DFT-PBE run on Ni4Fe3 in R3m, molybdenum-for-iron substitution (site 2 of 3), 8.33% Mo doping finished: a-axis length = 2.513 Å, unit cell dimension c = 43.56 Å, average nearest-neighbor distance at the 12-coordinate dopant site = 2.553 Å, lattice volume change on a per-atom basis = 0.413 %
DFT-PBE run on YNb6Sn6 in P6/mmm, Al substituting for Sn (site 2 of 3), 4.17% Al finished: a-axis length = 5.788 Å, unit cell dimension c = 9.615 Å, average nearest-neighbor distance at the 6-coordinate dopant site = 2.907 Å, lattice volume change on a per-atom basis = -0.253 %
DFT-PBE run on SnGe2 in P-3m1 finished: a-axis length = 4.262 Å, unit cell dimension c = 10.70 Å
DFT-PBEsol run on Nb2TaP3 in Cm finished: a-axis length = 11.77 Å, length of lattice vector b = 3.313 Å, unit cell dimension c = 9.952 Å
DFT-PBE run on Ga16SbAs15 in I-43m finished: a-axis length = 11.59 Å
DFT-PBEsol run on Nb2Cr2CN in P4mm finished: a-axis length = 3.037 Å, unit cell dimension c = 7.214 Å, ρ_calc = 7.883 g/cc, ⟨dNN⟩ = 2.041 Å, minimum distance between any two atoms = 1.972 Å
DFT-PBE run on Pb3Si5 in R3m finished: a-axis length = 4.285 Å, unit cell dimension c = 42.27 Å, ρ_calc = 5.646 g/cc, ⟨dNN⟩ = 2.512 Å, minimum distance between any two atoms = 2.359 Å
DFT-r2SCAN run on AlGaZnO4 in Imma, Sb substituting for Zn, 1 in 4 finished: a-axis length = 5.755 Å, length of lattice vector b = 5.971 Å, unit cell dimension c = 8.461 Å, average nearest-neighbor distance at the 4-coordinate dopant site = 2.194 Å, lattice volume change on a per-atom basis = 5.234 %
DFT-PBE run on AlMoNbC in P-6m2 finished: a-axis length = 3.076 Å, unit cell dimension c = 13.65 Å
DFT-PBE run on InTlP2S7 in C2 finished: a-axis length = 8.910 Å, length of lattice vector b = 10.17 Å, unit cell dimension c = 6.849 Å
DFT-PBEsol run on rhombohedral Sb finished: a-axis length = 4.319 Å, unit cell dimension c = 11.13 Å; vs measured: a = 4.307, c = 11.273 Å (rhombohedral, hexagonal axes)
DFT-PBE run on Mn in Fm-3m, molybdenum at a substitutional site, 6.25% Mo doping (remark: doubtful: the cells may be in different spin or electronic states, so their differences needn't come from the stated change) finished: a-axis length = 3.569 Å, average nearest-neighbor distance at the 12-coordinate dopant site = 2.577 Å, lattice volume change on a per-atom basis = 5.211 %
DFT-PBE run on Pt2HfS6, 2D slab finished: a-axis length = 6.102 Å, ⟨dNN⟩ = 2.431 Å, thickness between the outermost atoms = 2.776 Å, average nearest-neighbor distance around Pt (CN = 6) = 2.415 Å
DFT-PBE run on MnCd2S3 in P3m1 (remark: not the ground state) finished: a-axis length = 4.123 Å, unit cell dimension c = 10.05 Å
DFT-r2SCAN run on cubic perovskite CdRbF3 finished: a-axis length = 4.429 Å; vs measured: a = 4.399 Å (cubic perovskite)
DFT-PBEsol run on NbTiSi4 in F222 finished: a-axis length = 4.780 Å, length of lattice vector b = 8.247 Å, unit cell dimension c = 8.578 Å, ρ_calc = 4.971 g/cc, ⟨dNN⟩ = 2.534 Å, average nearest-neighbor distance around Nb (CN = 10) = 2.683 Å
DFT-PBEsol run on K4Cl3Br in R-3m, tellurium-for-bromine substitution, 1 out of 4 finished: a-axis length = 4.459 Å, unit cell dimension c = 44.65 Å, average nearest-neighbor distance at the 6-coordinate dopant site = 3.389 Å, lattice volume change on a per-atom basis = 1.525 %
PBE+D3(BJ) run on W2S3Se in Pm finished: a-axis length = 5.516 Å, length of lattice vector b = 3.189 Å, unit cell dimension c = 12.40 Å, ρ_calc = 8.347 g/cc, ⟨dNN⟩ = 2.427 Å, β (conventional cell) = 97.98 degrees
DFT-PBEsol run on TiZrN2 in R-3m, vanadium-for-titanium substitution, 1 out of 7 finished: a-axis length = 3.104 Å, unit cell dimension c = 15.12 Å, average nearest-neighbor distance at the 6-coordinate dopant site = 2.147 Å, lattice volume change on a per-atom basis = -0.567 %
DFT-PBEsol run on Hf2ZrPb3O9 in Cm (remark: doubtful) finished: a-axis length = 10.26 Å
r²SCAN+D3(BJ) run on GaInSeTe in R3m, arsenic-for-tellurium substitution, 1 out of 7 finished: a-axis length = 4.045 Å, unit cell dimension c = 24.74 Å, average nearest-neighbor distance at the 3-coordinate dopant site = 2.427 Å, lattice volume change on a per-atom basis = -2.301 %
DFT-r2SCAN run on Ni2Y2Ge in Immm finished: a-axis length = 4.123 Å, length of lattice vector b = 5.249 Å, unit cell dimension c = 8.380 Å, ρ_calc = 6.735 g/cc, ⟨dNN⟩ = 2.641 Å, minimum distance between any two atoms = 2.479 Å
DFT (LDA) run on VTa2CN2 in Amm2 finished: a-axis length = 2.866 Å, length of lattice vector b = 8.923 Å, unit cell dimension c = 5.047 Å, ρ_calc = 11.65 g/cc, ⟨dNN⟩ = 1.985 Å, minimum distance between any two atoms = 1.901 Å
DFT-PBEsol run on L12 Ni3Fe in Pm-3m finished: a-axis length = 3.487 Å, ρ_calc = 9.080 g/cc, ⟨dNN⟩ = 2.466 Å, minimum distance between any two atoms = 2.466 Å; vs measured: a = 3.54 Å (L1_2)
DFT-PBE run on Nb2LiNaO6 in R3, tungsten-for-niobium substitution (site 1 of 2), 1 out of 8 finished: a-axis length = 5.402 Å, unit cell dimension c = 13.88 Å, average nearest-neighbor distance at the 3-coordinate dopant site = 1.914 Å, lattice volume change on a per-atom basis = -0.543 %
DFT-r2SCAN run on Si7Ge in P-43m, arsenic-for-germanium substitution, 1 out of 4 finished: a-axis length = 5.469 Å, average nearest-neighbor distance at the 4-coordinate dopant site = 2.431 Å, lattice volume change on a per-atom basis = -0.339 %
r²SCAN+D3(BJ) run on Bi2O2BrCl in Imma finished: a-axis length = 5.518 Å, length of lattice vector b = 5.526 Å, unit cell dimension c = 15.63 Å, ρ_calc = 7.876 g/cc, ⟨dNN⟩ = 2.585 Å, average layer-to-layer distance = 7.817 Å
DFT-PBE run on Al3MgB8 in P6/mmm, carbon-for-boron substitution (site 2 of 2), 3.12% C doping finished: a-axis length = 3.018 Å, unit cell dimension c = 13.35 Å, average nearest-neighbor distance at the 3-coordinate dopant site = 1.696 Å, lattice volume change on a per-atom basis = -0.244 %
DFT-PBE run on rock-salt GaP in Fm-3m finished: a-axis length = 5.162 Å, ρ_calc = 4.862 g/cc, ⟨dNN⟩ = 2.581 Å, average nearest-neighbor distance around P (CN = 6) = 2.581 Å; vs measured: GaP (zinc blende, F-43m): density = 4.138 g/cm³
r²SCAN+D3(BJ) run on W2Mo2S5Se3 in P3m1 finished: a-axis length = 3.217 Å, unit cell dimension c = 25.23 Å
DFT-PBE run on wolframite WNiO4, chromium-for-nickel substitution, 1 out of 4 finished: a-axis length = 4.616 Å, length of lattice vector b = 5.695 Å, unit cell dimension c = 4.975 Å, average nearest-neighbor distance at the 6-coordinate dopant site = 2.003 Å, lattice volume change on a per-atom basis = -0.077 %
DFT-PBEsol run on SnMnO3 in R3c finished: a-axis length = 5.363 Å, unit cell dimension c = 14.07 Å